First-principles data

| crystal | space group | method | remark | result |
|---|---|---|---|---|
| Cu3Co3Te8 | R-3m | r2SCAN meta-GGA | - | colour parameter L* 75; a* -3; b* value 6; C* 7 |
| Sc3Nb2WC6 | C2/m | r2SCAN meta-GGA | - | interband part of Im ε(ω) at a photon energy of 3 eV 10; interband part of Im ε(ω) at a photon energy of 5 eV 11 |
| NaLi2BeF6 | C2/c | r2SCAN meta-GGA | - | average volume per atom 12.2 Å^3/atom |
| La2Cu2Ag | Cmmm | r2SCAN meta-GGA | metallic, and in good metals electrons carry most of the heat | Pugh ratio (K/G) 3.41; P-wave velocity VP 3.33 km/s; transverse sound velocity 1.53 km/s; Debye-averaged speed of sound 1.72 km/s; ΘD 180 K; minimum lattice contribution to the thermal conductivity 0.44 W/(m K) |
| CaGaAlS4 | Cmcm | r2SCAN shifted to the HSE06 gap | - | index of refraction along a at a wavelength of 589 nm 2.17; nb(589 nm) 2.25; refractive index nc at 589 nm 2.24 |
| Pd8TeSe2 | C2/m | r2SCAN meta-GGA | - | average volume per atom 16.5 Å^3/atom |
| Sr2YbCu2O4Cl2 | I4/mmm | r2SCAN+U | - | ωp 1.56 eV; RMS Fermi velocity 1.36 ×10⁵ m/s; product of electrical resistivity ρ and carrier mean free path λ 67.9 ×10⁻¹⁶ Ω m²; minimum plasma energy ħω_p 0.07 eV; max. plasma freq. 1.91 eV; electrical resistivity times electron mean free path (ρ·λ) for transport along the best axis 45.5 ×10⁻¹⁶ Ω m² |
| K2NiCl3F | Immm | HSE06 hybrid DFT | - | computed bandgap 4.75 eV |